We ran optB88-vdW//rev-vdW-DF2 on the reaction Al(C₂H₅)₃* + CuI* → Al(C₂H₅)₃I* + Cu* on Al/Cu-terminated η2-CuAl(001) (axes b < c < a) (remark: this method puts whole depositions too far uphill) and found that its ΔE of reaction with adsorbates at infinite separation is 0.52 eV.
When the reaction IrO(EtCp)* → Ir(EtCp)* + O* on Ir(100) is calculated with RPBE//rev-vdW-DF2 (remark: this method puts whole depositions too far uphill; an adsorbate's ring lies on the surface, and has nearly left its metal), the ΔE of reaction with adsorbates at infinite separation is -0.94 eV.
We ran HSE06-D3(BJ)//r²SCAN+rVV10 on the reaction BCl2* + H* → BCl* + HCl(g) (elimination from an adsorbed fragment; the group's Cl leaves with the other site's H, and its B atom bonds to that site) at the two atoms of one dimer (Ge-BCl2 and Ge-H) on otherwise H-covered Ge(001) with a (2×1) reconstruction (2.56 nm² simulation cell) (remark: not checked against measurements; other bonds change too) and found that its reaction energy including product desorption is 2.39 eV, its pre-desorption reaction energy (to adsorbed products) is 2.11 eV and its energy needed to release the adsorbed product into the gas phase is 0.28 eV.
When the reaction CH2CCH* → CH2C* + CH* on Mo/Si-terminated tetragonal MoSi2(110) is calculated with RPBE//rev-vdW-DF2 (remark: not checked against measurements), the ΔE of reaction with adsorbates at infinite separation is -0.81 eV.